First-principles data

H interstitial defect near the Al₂O₃–In₀.₅Ga₀.₅As(110) interface, 0.1 Å into the In0.5Ga0.5As from interface 2, the lower (110) face of In0.5Ga0.5As against Al2O3, bonded to 1 As at charge +1, bonded to 1 Ga at charge -1; DFT-HSE06 (remark: one site in one model; this method missed its lab check); isotropic 75As hyperfine splitting constant of the atom bearing the most spin density, in the 0 charge state: 9.1 MHz